One impact of a neutral 8 eV He atom on clean (100) surface of tungsten (incidence along the surface normal, impact parameters of 1.45 Å and 1.70 Å with respect to two first-layer W atoms, surface temperature 0 K, depth counted downward from the top host atom) was studied in r²SCAN molecular dynamics (remark: one trajectory, not a mean), where its instantaneous depth of the bombarding particle 24.2 fs into the trajectory equals 0.10 Å, its instantaneous depth of the bombarding particle 27.6 fs into the trajectory equals -0.04 Å, its instantaneous depth of the bombarding particle 36.5 fs into the trajectory equals -0.97 Å, its instantaneous depth of the bombarding particle 43.8 fs into the trajectory equals -2.12 Å, its instantaneous depth of the bombarding particle 47.3 fs into the trajectory equals -2.70 Å and its instantaneous depth of the bombarding particle 54.3 fs into the trajectory equals -3.87 Å.
One impact of a neutral 50 eV Ar atom on Si(100)-(2×1), with one F on each dimer atom (incident along the normal, on a line that passes 1.31 Å from Si 2.5 Å below the top and 0.63 Å from Si 3.9 Å below the top, slab at 0 K, depths below the host's highest atom, negative above it) was studied in r²SCAN molecular dynamics (remark: one trajectory, not a mean), where its instantaneous depth of the bombarding particle 0.8 fs into the trajectory equals -3.99 Å, its instantaneous depth of the bombarding particle 5 fs into the trajectory equals -3.34 Å, its instantaneous depth of the bombarding particle 9.2 fs into the trajectory equals -2.69 Å, its instantaneous depth of the bombarding particle 13.4 fs into the trajectory equals -2.04 Å, its instantaneous depth of the bombarding particle 17.7 fs into the trajectory equals -1.39 Å and its instantaneous depth of the bombarding particle 21.9 fs into the trajectory equals -0.74 Å.
Within r²SCAN molecular dynamics, one impact of a neutral 42 eV Ar atom on graphite cut parallel to the (0001) plane (incidence along the surface normal, impact parameters of 0.08 Å and 1.36 Å with respect to two first-layer C atoms, surface temperature 0 K, depth counted downward from the top host atom) (remark: one trajectory, not a mean) is found to have an instantaneous depth of the bombarding particle 0.9 fs into the trajectory of -3.42 Å, an instantaneous depth of the bombarding particle 5.5 fs into the trajectory of -2.77 Å, an instantaneous depth of the bombarding particle 10.1 fs into the trajectory of -2.12 Å, an instantaneous depth of the bombarding particle 15 fs into the trajectory of -1.48 Å, an instantaneous depth of the bombarding particle 19.8 fs into the trajectory of -0.98 Å and an instantaneous depth of the bombarding particle 22.3 fs into the trajectory of -0.81 Å.
Within r²SCAN molecular dynamics, one impact of a neutral 6.8 eV Xe atom on clean (111) surface of platinum (incident at 30° from the normal, on a line that passes 0.39 Å from Pt at the top and 0.99 Å from Pt 2.3 Å below the top, slab at 0 K, depths below the host's highest atom, negative above it) (remark: one trajectory, not a mean) is found to have an instantaneous depth of the bombarding particle 1.3 fs into the trajectory of -4.32 Å, an instantaneous depth of the bombarding particle 24 fs into the trajectory of -3.69 Å, an instantaneous depth of the bombarding particle 44.4 fs into the trajectory of -3.13 Å, an instantaneous depth of the bombarding particle 65 fs into the trajectory of -2.57 Å, an instantaneous depth of the bombarding particle 87 fs into the trajectory of -2.03 Å and an instantaneous depth of the bombarding particle 97.5 fs into the trajectory of -1.87 Å.